Simulation summary

At the r2SCAN+rVV10 level, Fm-3m RbH(110) on R-3m Sb2Te3(0001) shows a work of separation per unit area of 0.217 J/m2, a shortest nearest-neighbour distance across the interface of 3.36 Å and a dipole-induced potential shift at the interface of -1.14 eV.